Calculated properties

| Compound | Symmetry | Case | Theory | QTAIM atomic charge [e] | Minimum Al-Co distance [Å] |
|---|---|---|---|---|---|
| (111)-oriented CoAl surface | Pm-3m, No. 221 | 16.3 Å slab, with a stepped cut in a cell of 3.99 × 6.91 Å, for the Al atom 0.57 Å below the outermost atom | r²SCAN | 1.46 | 2.401 |